TlCu3O2 (P2) was studied in r2SCAN meta-GGA, where its average nearest-neighbor distance at the 2-coordinate Tl site equals 2.694 Å.